First-principles data

r²SCAN run on Rh2In5 in #12 finished: elastic tensor component C11 = 154 GPa, elastic tensor component C12 = 78.9 GPa, elastic tensor component C13 = 52.5 GPa, elastic tensor component C22 = 125 GPa, elastic tensor component C23 = 90.1 GPa, elastic tensor component C33 = 134 GPa
r²SCAN run on Rh3Ir5 in #25 finished: elastic tensor component C44 = 243 GPa, elastic tensor component C55 = 244 GPa, elastic tensor component C66 = 167 GPa
r²SCAN run on La2MgPd4Si3 in #115 finished: elastic tensor component C11 = 182 GPa, elastic tensor component C12 = 59.2 GPa, elastic tensor component C13 = 99.6 GPa, elastic tensor component C33 = 152 GPa, elastic tensor component C44 = 50.0 GPa, elastic tensor component C66 = 24.1 GPa
r²SCAN run on CaTa4O8 in #8 finished: elastic tensor component C46 = -14.5 GPa
r²SCAN run on Pd5Pt4Zn4 in I4/m finished: elastic tensor component C16 = -20.8 GPa
r²SCAN run on Ba2CuSi3 in #69 finished: elastic tensor component C44 = 35.9 GPa, elastic tensor component C55 = 52.4 GPa, elastic tensor component C66 = 35.7 GPa
r²SCAN run on ordered Ba1.5Ca0.5Sn in #72 finished: elastic tensor component C11 = 23.0 GPa, elastic tensor component C12 = 18.2 GPa, elastic tensor component C13 = 7.8 GPa, elastic tensor component C22 = 43.1 GPa, elastic tensor component C23 = 18.1 GPa, elastic tensor component C33 = 39.3 GPa
r2SCAN+rVV10 run on ordered W0.5Mo0.5Te2 in #8 finished: elastic tensor component C46 = -9.6 GPa
r²SCAN run on LaFeCuAl5 in #44 finished: elastic tensor component C44 = 56.3 GPa, elastic tensor component C55 = 64.3 GPa, elastic tensor component C66 = 83.2 GPa
r2SCAN+rVV10 run on Sr2MgBi2 in #36 finished: elastic tensor component C11 = 75.2 GPa, elastic tensor component C12 = 24.7 GPa, elastic tensor component C13 = 22.8 GPa, elastic tensor component C22 = 56.1 GPa, elastic tensor component C23 = 21.4 GPa, elastic tensor component C33 = 31.5 GPa
r²SCAN run on CaCu(CO3)2 in #2 finished: elastic tensor component C11 = 232 GPa, elastic tensor component C12 = 78.8 GPa, elastic tensor component C13 = 65.2 GPa, elastic tensor component C22 = 118 GPa, elastic tensor component C23 = 53.0 GPa, elastic tensor component C33 = 101 GPa
r²SCAN run on Sc2SiSe in #63 finished: elastic tensor component C11 = 168 GPa, elastic tensor component C12 = 48.1 GPa, elastic tensor component C13 = 74.8 GPa, elastic tensor component C22 = 170 GPa, elastic tensor component C23 = 35.7 GPa, elastic tensor component C33 = 182 GPa
r²SCAN run on TaNb6Mo5 in Cmmm finished: elastic tensor component C44 = 51.4 GPa, elastic tensor component C55 = 45.3 GPa, elastic tensor component C66 = 110 GPa
r²SCAN run on ErCuS2 in #62 finished: elastic tensor component C44 = 27.0 GPa, elastic tensor component C55 = 46.1 GPa, elastic tensor component C66 = 28.1 GPa
r²SCAN run on SmCuS2 in P21/c finished: elastic tensor component C44 = 47.8 GPa, elastic tensor component C55 = 39.4 GPa, elastic tensor component C66 = 55.1 GPa, elastic tensor component C15 = 5.0 GPa, elastic tensor component C25 = -1.1 GPa, elastic tensor component C35 = -6.4 GPa
r2SCAN+U run on SrZnMnF6 in #149 finished: elastic tensor component C11 = 109 GPa, elastic tensor component C12 = 63.8 GPa, elastic tensor component C13 = 57.2 GPa, elastic tensor component C33 = 76.9 GPa, elastic tensor component C44 = 36.7 GPa, elastic tensor component C15 = 10.8 GPa
r2SCAN+rVV10 run on C26H20N2O8 in P-1 finished: elastic tensor component C45 = 1.7 GPa, elastic tensor component C46 = 4.9 GPa, elastic tensor component C56 = -3.7 GPa
r²SCAN run on Ba3In2O5Cl2 in I4/mmm finished: elastic tensor component C11 = 140 GPa, elastic tensor component C12 = 85.1 GPa, elastic tensor component C13 = 40.1 GPa, elastic tensor component C33 = 86.5 GPa, elastic tensor component C44 = 28.8 GPa, elastic tensor component C66 = 67.2 GPa
r²SCAN run on Mg3Pd2In2 in #166 finished: elastic tensor component C11 = 146 GPa, elastic tensor component C12 = 102 GPa, elastic tensor component C13 = 30.7 GPa, elastic tensor component C33 = 104 GPa, elastic tensor component C44 = 24.5 GPa, elastic tensor component C14 = 0.9 GPa
r²SCAN run on HfRh6In5 in #65 finished: elastic tensor component C44 = 91.9 GPa, elastic tensor component C55 = 86.7 GPa, elastic tensor component C66 = 81.3 GPa
r²SCAN run on La2Mg4NiAg in #38 finished: elastic tensor component C11 = 68.7 GPa, elastic tensor component C12 = 44.4 GPa, elastic tensor component C13 = 29.5 GPa, elastic tensor component C22 = 67.3 GPa, elastic tensor component C23 = 35.9 GPa, elastic tensor component C33 = 91.7 GPa
r2SCAN+rVV10 run on Ca(NH3)2(BH4)2 in #60 finished: elastic tensor component C11 = 36.0 GPa, elastic tensor component C12 = 12.9 GPa, elastic tensor component C13 = 11.6 GPa, elastic tensor component C22 = 37.1 GPa, elastic tensor component C23 = 14.1 GPa, elastic tensor component C33 = 35.2 GPa
r²SCAN run on RhAsP in #14 finished: elastic tensor component C11 = 301 GPa, elastic tensor component C12 = 74.9 GPa, elastic tensor component C13 = 85.7 GPa, elastic tensor component C22 = 384 GPa, elastic tensor component C23 = 73.4 GPa, elastic tensor component C33 = 319 GPa
r²SCAN run on LaRhCuP2 in #119 finished: elastic tensor component C11 = 217 GPa, elastic tensor component C12 = 81.9 GPa, elastic tensor component C13 = 91.5 GPa, elastic tensor component C33 = 165 GPa, elastic tensor component C44 = 84.6 GPa, elastic tensor component C66 = 51.5 GPa